formula, case, functional, remark, max. recoil energy (target Ti atoms) [eV], max. recoil energy (target N atoms) [eV]
bare TiN(100), "one impact of a neutral 5 eV Cl atom, incident along the normal, aimed at a point 0.1 Å from the highest Ti atom, on a line that passes 0.10 Å from Ti 0.2 Å below the top and 0.10 Å from N 2.2 Å below the top, slab at 0 K", r²SCAN molecular dynamics, "the total energy wasn't well conserved; one trajectory, not a mean", 4.60, 1.14